First-principles data

rhombohedral Ti2HfNb2C5 (No. 160); DFT-r2SCAN; lattice constant a 3.155 Å; lattice constant c 38.51 Å